Simulation summary

GeSi₅ (space group Imm2) (at p = 4 GPa) was studied in hybrid DFT (HSE06), where its calculated smallest direct gap equals 1.611 eV.

Within DFT (PBEsol), WAu₅ (space group R32) is found to have a bulk modulus B_0 of 202 GPa.

Within DFT (PBEsol), Rb2BiOF5 (space group I4mm) is found to have a calculated smallest direct gap of 1.887 eV.

TaTiW8 (space group P-1) was studied in LAK (remark: doubtful: it includes the strain energy of another functional's geometry), where its E_f equals -0.03 eV atom⁻¹.

Li₂TiTeO₆ (space group Fm3̄m) was studied in DFT (LDA) (remark: doubtful), where its harmonic average of the effective mass of holes over crystal directions equals 1.362 m₀.

Within LDA+SOC, TiPdS2 (space group P-6m2) is found to have a volume of 16.6 Å^3/atom.

Mn₃WV₈ (space group P4̄m2) was studied in DFT (r2SCAN) (remark: doubtful), where its magnetic moment equals 0.41 μB/atom.

Within MACE-MPA-0 (machine-learned potential), TiAlO3 (space group R-3) (+0.5% biaxial strain in the (0001) plane) is found to have a lowest q = 0 optical phonon frequency ν_opt (minus sign if imaginary) of 170.8 cm⁻¹.